Computed values

Formula & Space group & Case & Method & Remark & Result \\
\hline
indium gallium zinc oxide InGaZnO₄ & R3m & nitrogen atom occupying an oxygen lattice site (N(O)) (next to 3 In and 1 Zn), N doping level: 25% & PBE+U & - & net spin moment of the cell 1 μB; largest spin moment on one atom 0.644 μB \\
SnGeSi₄N₈ & Pm & neutral silicon vacancy defect (v(Si)) (site 4 of 4), 28-atom supercell & PBE & - & net spin moment of the cell 4 μB \\
tantalum niobium oxide TaNbO₅ & Immm & hafnium atom occupying a niobium lattice site (Hf(Nb)), 1 of 4 replaced & PBE & doubtful & net spin moment of the cell 0.374 μB; largest spin moment on one atom 0.041 μB \\
tetragonal ZrO₂ & - & tantalum atom occupying a zirconium lattice site (Ta(Zr)), 1 of 8 replaced & r2SCAN & - & net spin moment of the cell 1 μB; largest spin moment on one atom 0.700 μB \\
TiGeO4 & Cmmm & N substituting for O (next to 2 Ge and 1 Ti), 6.25% N & r2SCAN & - & net spin moment of the cell 1 μB \\
Si₂CN₄ & Aea2 & neutral interstitial hydrogen atom (Hᵢ), 28-atom supercell & PBE & - & net spin moment of the cell 1 μB; largest spin moment on one atom 0.288 μB \\
LaSi₂NbO₈ & I-4m2 & gallium atom occupying a silicon lattice site (Ga(Si)) (site 2 of 2), 1 of 8 replaced & PBEsol & doubtful: the moment doesn't fit the electron count, so bands are partly filled on this k-mesh & net spin moment of the cell 0.531 μB; largest spin moment on one atom 0.029 μB \\
ordered AlP₀.₈₇₅As₀.₁₂₅ & R3m & neutral aluminum vacancy defect (v(Al)) (site 2 of 8), 48-atom supercell & vdW-DF2 & doubtful: the moment doesn't fit the electron count, so bands are partly filled on this k-mesh & net spin moment of the cell 1.25 μB; largest spin moment on one atom 0.587 μB \\
ordered AlSe₀.₅S₀.₅ & P-6m2 & neutral aluminum-on-selenium antisite (Al(Se)), 32-atom supercell & PBE+D3(BJ) & doubtful: the moment doesn't fit the electron count, so bands are partly filled on this k-mesh & net spin moment of the cell 0.782 μB; largest spin moment on one atom 0.037 μB \\
Al5GaN6 & P31m & C substituting for N (site 3 of 3), 5.56% C & PBE & - & net spin moment of the cell 1 μB; largest spin moment on one atom 0.170 μB \\
In₂Ga₂Se₃Te & P3m1 & cadmium atom occupying a gallium lattice site (Cd(Ga)) (next to 1 In and 3 Se), 1 of 8 replaced & vdW-DF-cx & doubtful & net spin moment of the cell 0.000 μB; largest spin moment on one atom 0.000 μB \\
lithium tantalum niobium oxide Li₂TaNbO₆ & R3 & neutral niobium-on-lithium antisite (Nb(Li)) (site 2 of 2), 40-atom supercell & PBEsol & doubtful: the moment doesn't fit the electron count, so bands are partly filled on this k-mesh & net spin moment of the cell 1.432 μB; largest spin moment on one atom 0.469 μB \\